transition-state theory on HSE06-D3(BJ)//r²SCAN+rVV10 predicts that the reaction Hf(NMe2)4 → HfC8H24N4(H)* (in which the surface's O-H bond parts, with what it took from the surface in brackets; Hf(NMe2)4 = tetrakis(dimethylamido)hafnium) at a full inhibitor layer of phenylphosphonic acid (bound by PhPO3H2 + OH* → PC6H5O3* + H* + H2O; 3.3 per nm²) on amorphous HfO2 surface with an OH density of 6.7 nm⁻² (in-plane cell area 1.19 nm², pressure of the gas 10 Pa) (remark: not checked against measurements; one patch of a glass that a learned potential made; with estimated vibrations) has a log10 of the rate constant of the reaction from the adsorbed state in s⁻¹ (250 °C) of -2.4.